Crystal  Symmetry  Case  Theory  Result
Au2 Ca1 Ge1 S2 Se2  No. 5  (100) biaxial strain, ε = -2.4%  HSE06+D3  maximum first-shell Au–neighbour separation r_max 2.425 Å; strain perpendicular to the (100) plane 3.432 %
AuCl3  P21/c  at 8 GPa  r2SCAN+D3(BJ)  maximum first-shell Au–neighbour separation r_max 2.333 Å; volume strain εV -22.12 %
Au6Mn5  Immm  at 16 GPa  PBEsol  maximum first-shell Au–neighbour separation r_max 2.784 Å; volume strain εV -9.228 %
Au2 Rh2 Y3 Zn1  No. 40  -  r2SCAN  maximum first-shell Au–neighbour separation r_max 3.193 Å
Al1 Au1  No. 11  uniaxial [001] strain of +0.5%  r2SCAN  maximum first-shell Au–neighbour separation r_max 3.323 Å
Au8 Hf1 Ti1 Zn6  No. 65  uniaxial [100] strain of -1.2%  r2SCAN  maximum first-shell Au–neighbour separation r_max 3.432 Å; avg. transverse strain εT 0.604 %
NiAuIn  Imma  -  r2SCAN  maximum first-shell Au–neighbour separation r_max 3.322 Å
Ag12CuAu  Cmmm  -1% uniaxial strain along [100]  r2SCAN  maximum first-shell Au–neighbour separation r_max 2.872 Å
Au1 In1  No. 62  -  r2SCAN  maximum first-shell Au–neighbour separation r_max 2.967 Å
Au2 Ge1 O4 Sr1  No. 23  -  HSE06  maximum first-shell Au–neighbour separation r_max 2.055 Å
eta-AuSn4  Ccce  +3.6% uniaxial strain along [100]  r2SCAN  maximum first-shell Au–neighbour separation r_max 2.921 Å; avg. transverse strain εT -1.213 %
CrAu2  Pnma  -  PBEsol  maximum first-shell Au–neighbour separation r_max 2.886 Å
Au8 Cu2 Mn1  No. 12  (100) biaxial strain, ε = +0.75%  PBEsol  maximum first-shell Au–neighbour separation r_max 3.041 Å; strain perpendicular to the (100) plane -1.181 %
Au1 Co1 Na2 O4  No. 6  pressure: 6 GPa  PBEsol  maximum first-shell Au–neighbour separation r_max 1.975 Å; volume strain εV -12.63 %
RbZnAuTe2  Cmme  -  HSE06  maximum first-shell Au–neighbour separation r_max 2.593 Å
Au1 Cu1 Sn8  No. 21  -  r2SCAN  maximum first-shell Au–neighbour separation r_max 2.895 Å